Calculated properties

Crystal, Case, Theory, Remark, "Solute trapping energy at the most stable trap site relative to an interstitial site in bulk Cu, negative if trapped [eV]"
B at the coincidence interface of Cu(111) with Si-terminated 3C-SiC(111), "one solute atom per 0.72 nm², matched at 13:9 surface cells, rotated by 13.9°, SiC strained by -1.4% and -1.4%", GGA-PBEsol, "not checked against measurements; an idealized interface, with no sites tried inside the SiC", -1.01
B at the Cu(111)/α-quartz SiO2(0001) coincidence interface with O-terminated SiO2, "one solute atom per 0.66 nm², with SiO2 strained 2.8% and 2.8% to fit a 4:1 surface-cell match at 0° rotation", RPBE, "not checked against measurements; an idealized interface, with no sites tried inside the SiO2", -2.94
O at the coincidence interface of Cu(111) with two sheets of 2H-MoS2, "one solute atom per 1.04 nm², with MoS2 strained -0.2% and -0.2% to fit a 19:12 surface-cell match at 6.6° rotation", RPBE+D4, "not checked against measurements; an idealized interface, with no sites tried inside the MoS2", -1.02